Calculated properties

Compound; Space group; Case; Theory; Mean nearest-neighbour (NN) spacing [angstrom]; Film thickness (nucleus to nucleus) [angstrom]; Shortest interatomic distance [angstrom]
GaAl₂; C2/m, #12; (001) surface plane, 9.4 Å slab; DFT (PBE); 2.843; 7.236; 2.794
Y₂Sc₂InN₅; C2/m, #12; (100) surface plane, 9.5 Å slab; DFT (PBEsol); 2.110; 8.178; 2.009